Formula & Symmetry & Theory & Result \\
\hline
MgMnAu2O6 & C2/c & r2SCAN+U & V_zz(Au) -7.79 ×10²¹ V/m²; asymmetry parameter of the electric field gradient at Au 0.53; Au quadrupolar coupling magnitude 103 MHz; highest Au NQR frequency 53.8 MHz \\
HfZrFe₂Ir₂Al₂ & #115 & DFT-r2SCAN & V_zz(Ir) -0.85 ×10²¹ V/m²; asymmetry parameter of the electric field gradient at Ir 0.81 \\
C₂₄H₁₀F₁₀Hg & #2 & r2SCAN+rVV10 & V_zz(Hg) -117 ×10²¹ V/m²; asymmetry parameter of the electric field gradient at Hg 0.19; Hg quadrupolar coupling magnitude 1098 MHz; highest Hg NQR frequency 552 MHz \\
Zr₂TaPt & #123 & DFT-r2SCAN & V_zz(Pt) -28.6 ×10²¹ V/m²; asymmetry parameter of the electric field gradient at Pt 0.00 \\
Hf3NiIr2ZnGa2 & Amm2 & DFT-r2SCAN & V_zz(Ir) 35.4 ×10²¹ V/m²; asymmetry parameter of the electric field gradient at Ir 0.08 \\
NiRuIrPt & P4mm & DFT-r2SCAN & V_zz(Ni) -1.08 ×10²¹ V/m² \\
HfTi₂Au₆ & #12 & DFT-r2SCAN & V_zz(Hf) -3.00 ×10²¹ V/m²; asymmetry parameter of the electric field gradient at Hf 0.29; Hf quadrupolar coupling magnitude 244 MHz; highest Hf NQR frequency 51.9 MHz \\
ScAu2Zn2Ga2 & R-3m & DFT-r2SCAN & V_zz(Au) 9.11 ×10²¹ V/m²; asymmetry parameter of the electric field gradient at Au 0.00 \\
LaCrIrO₆ & #163 & r2SCAN+U & V_zz(Ir) 8.99 ×10²¹ V/m²; asymmetry parameter of the electric field gradient at Ir 0.00; Ir quadrupolar coupling magnitude 177 MHz; highest Ir NQR frequency 88.6 MHz \\
Ca₃Pt₂Si₄ & #12 & DFT-r2SCAN & V_zz(Pt) 12.5 ×10²¹ V/m²; asymmetry parameter of the electric field gradient at Pt 0.53 \\
La₂Y₂Pt₃ & #199 & DFT-r2SCAN & V_zz(Pt) 27.8 ×10²¹ V/m²; asymmetry parameter of the electric field gradient at Pt 0.94 \\
TiNbCuAu & P4mm & DFT-r2SCAN & V_zz(Au) -15.5 ×10²¹ V/m²; asymmetry parameter of the electric field gradient at Au 0.00; Au quadrupolar coupling magnitude 205 MHz; highest Au NQR frequency 103 MHz \\